compound  system  method  remark  result
bare Ta(110)  ordered monolayer of the thiol C12H23F3S (R-SH → RS* + ½ H2, R = 12,12,12-trifluorododecyl), 3.72 molecules per nm², 2 per cell  optB88-vdW on rev-vdW-DF2 geometries  not checked against measurements  energy change per molecule on reaction of the gas with the uncoated surface (negative if energy is released) -4.14 eV
bare Cu(100) surface  ordered monolayer of the phosphonic acid C11H26NO3P (R-PO(OH)2 → RPO3H* + ½ H2, R = 11-aminoundecyl), 3.94 molecules per nm², 1 per cell  BEEF-vdW on rev-vdW-DF2 geometries  not checked against measurements  energy change per molecule on reaction of the gas with the uncoated surface (negative if energy is released) -1.93 eV; surface work function prior to functionalisation 4.77 eV
hydroxylated rutile SnO2(110), with 4.7 terminal OH and 4.7 bridging OH per nm²  ordered monolayer of the silanetriol C4H12O3Si (O-H* + R-Si(OH)3 → O-Si(OH)2R* + H2O, R = butyl), 3.11 molecules per nm², 2 per cell  r²SCAN+rVV10 on rev-vdW-DF2 geometries  not checked against measurements; sensitive to the slab's thickness; the silanes aren't cross-linked; includes a rearrangement of the surface  energy change per molecule on reaction of the gas with the uncoated surface (negative if energy is released) -0.86 eV
bare monoclinic ZrO2(001)  ordered monolayer of the carboxylic acid C5H10O2 (R-COOH → RCOO* + H*, R = butyl, H* on a surface anion), 3.73 molecules per nm², 1 per cell  BEEF-vdW on rev-vdW-DF2 geometries  not checked against measurements; the surface may rebuild to a lower form; includes a rearrangement of the surface  energy change per molecule on reaction of the gas with the uncoated surface (negative if energy is released) -1.73 eV